Calculated properties

According to DFT-r2SCAN, Hf2CoAu (100) (P21/m, monoclinic) (10.0 Å slab) has a mean distance to the nearest neighbour of 2.605 Å, a distance between the film's outermost nuclei of 8.954 Å and a shortest distance between two atoms of 2.496 Å.
At the DFT-r2SCAN level, Au4In2Sb (0001) (R-3m, rhombohedral) (13.2 Å slab) shows a mean distance to the nearest neighbour of 2.793 Å, a distance between the film's outermost nuclei of 10.80 Å and a shortest distance between two atoms of 2.751 Å.
According to DFT-PBEsol, a (100)-oriented film of SrS3 (ca. 13 Å thick, outermost sulfur exchanged for oxygen) has a mean distance to the nearest neighbour of 2.136 Å and a distance from a replaced site to the nearest atom of the rest of the film of 1.609 Å.
At the DFT-r2SCAN level, Nb8Au (100) (I4/mmm, tetragonal) (4.8 Å slab) shows a mean distance to the nearest neighbour of 2.706 Å, a distance between the film's outermost nuclei of 2.990 Å and a shortest distance between two atoms of 2.665 Å.
According to DFT-HSE06, Ba3Lu2O6 (101) (I4/mmm, tetragonal) (12.6 Å slab) has a mean distance to the nearest neighbour of 2.248 Å, a distance between the film's outermost nuclei of 12.03 Å and a shortest distance between two atoms of 2.053 Å.
According to DFT-r2SCAN, Au3Sn2 (010) (Fdd2, orthorhombic) (3.5 Å slab) has a mean distance to the nearest neighbour of 2.695 Å, a distance between the film's outermost nuclei of 2.571 Å and a shortest distance between two atoms of 2.679 Å.
According to DFT-r2SCAN, Ag8Al (001) (I4/mmm, tetragonal) (8.1 Å slab) has a mean distance to the nearest neighbour of 2.811 Å, a distance between the film's outermost nuclei of 6.106 Å and a shortest distance between two atoms of 2.800 Å.
At the DFT-r2SCAN level, the (110) surface of MnGaB (Cmmm) (11.1 Å film) shows a mean distance to the nearest neighbour of 2.082 Å, a distance between the film's outermost nuclei of 10.54 Å and a shortest distance between two atoms of 1.734 Å.
According to DFT-r2SCAN, PtSbSe (010) (Pmn21, orthorhombic) (15.5 Å slab) has a mean distance to the nearest neighbour of 2.560 Å, a distance between the film's outermost nuclei of 14.99 Å and a shortest distance between two atoms of 2.419 Å.
According to DFT-HSE06, the (100) surface of CsCaMnCl6 (C2) (10.4 Å film) has a mean distance to the nearest neighbour of 2.495 Å, a distance between the film's outermost nuclei of 9.454 Å and a shortest distance between two atoms of 2.210 Å.
At the DFT-r2SCAN level, the (11-20) surface of ScPtNiGa (P-6m2) (6.2 Å film) shows a mean distance to the nearest neighbour of 2.521 Å, a distance between the film's outermost nuclei of 4.164 Å and a shortest distance between two atoms of 2.416 Å.
According to DFT-HSE06, Cd2HgS2Se (010) (Imm2, orthorhombic) (4.2 Å slab) has a mean distance to the nearest neighbour of 2.481 Å, a distance between the film's outermost nuclei of 3.711 Å and a shortest distance between two atoms of 2.453 Å.
At the DFT-r2SCAN level, MnAuAg (110) (I4mm, tetragonal) (9.4 Å slab) shows a mean distance to the nearest neighbour of 2.763 Å, a distance between the film's outermost nuclei of 7.179 Å and a shortest distance between two atoms of 2.742 Å.
At the DFT-PBEsol level, MoCr (110) (Fd-3m, cubic) (8.5 Å slab) shows a mean distance to the nearest neighbour of 2.444 Å, a distance between the film's outermost nuclei of 6.356 Å and a shortest distance between two atoms of 2.375 Å.
At the r2SCAN+rVV10 level, an ultrathin sheet of PtS2 (Pbca, orthorhombic) (4 ML) shows a mean distance to the nearest neighbour of 2.182 Å, a height between the outermost atoms of 13.31 Å and a mean spacing of the layers of 4.007 Å.
At the DFT-r2SCAN level, ZrNiAl (10-10) (P-62m, hexagonal) (17.8 Å slab) shows a mean distance to the nearest neighbour of 2.548 Å, a distance between the film's outermost nuclei of 16.41 Å and a shortest distance between two atoms of 2.424 Å.
At the DFT-PBEsol level, a (100)-oriented film of Ta2Al3 (ca. 9 Å thick, outermost aluminum exchanged for germanium) shows a mean distance to the nearest neighbour of 2.650 Å, a height between the outermost atoms of 8.359 Å and a distance from a replaced site to the nearest atom of the rest of the film of 2.646 Å.
According to DFT-r2SCAN, the (100) surface of CaPtAl (Pnma) (3.5 Å film) has a mean distance to the nearest neighbour of 2.586 Å, a distance between the film's outermost nuclei of 2.717 Å and a shortest distance between two atoms of 2.441 Å.
At the DFT-PBEsol level, MgMnZn6 (010) (Amm2, orthorhombic) (8.3 Å slab) shows a mean distance to the nearest neighbour of 2.516 Å, a distance between the film's outermost nuclei of 7.458 Å and a shortest distance between two atoms of 2.453 Å.
At the DFT-r2SCAN level, the (001) surface of UCuO4 (P21/c) (11.4 Å film) shows a mean distance to the nearest neighbour of 1.920 Å, a distance between the film's outermost nuclei of 9.895 Å and a shortest distance between two atoms of 1.899 Å.
According to DFT-r2SCAN, MgScGa (001) (Pnma, orthorhombic) (8.3 Å slab) has a mean distance to the nearest neighbour of 2.780 Å, a distance between the film's outermost nuclei of 7.531 Å and a shortest distance between two atoms of 2.697 Å.
According to DFT-HSE06, the (11-20) surface of SrIn2SnO6 (R-3) (5.5 Å film) has a mean distance to the nearest neighbour of 2.078 Å, a distance between the film's outermost nuclei of 4.177 Å and a shortest distance between two atoms of 1.977 Å.
According to DFT-r2SCAN, the (001) surface of LaIrAl2 (Cmcm) (14.6 Å film) has a mean distance to the nearest neighbour of 2.611 Å, a distance between the film's outermost nuclei of 13.44 Å and a shortest distance between two atoms of 2.457 Å.
At the DFT-r2SCAN level, Hf5CN4 (100) (C2/m, monoclinic) (4.6 Å slab) shows a mean distance to the nearest neighbour of 2.079 Å, a distance between the film's outermost nuclei of 3.299 Å and a shortest distance between two atoms of 2.026 Å.